{"formula": "Mg4Pt2In5", "sg": "P2/m", "xc": "r2SCAN", "elastic stiffness constant C11 [GPa]": 104, "elastic stiffness constant C12 [GPa]": 40.2, "elastic stiffness constant C13 [GPa]": 44.1, "elastic stiffness constant C22 [GPa]": 69.2, "elastic stiffness constant C23 [GPa]": 38.9, "elastic stiffness constant C33 [GPa]": 110}